wurtzite ZnO (space group P63mc), C on O's site, charge +1, spin 3/2, about C3v symmetry, nucleus: Zn with 4 O at 1.97 Å, 3.24 Å from the atom with the most spin
functional: HSE06 hybrid DFT
remark: this charge is never the stable one
quadrupole coupling eQVzz/h of ⁶⁷Zn: -0.68 MHz
net spin on the atom (in its Voronoi cell): -0.001 electrons
net s spin on the atom (in its PAW sphere): -0.002 electrons
net p spin on the atom (in its PAW sphere): -0.002 electrons
net d spin on the atom (in its PAW sphere): 0.001 electrons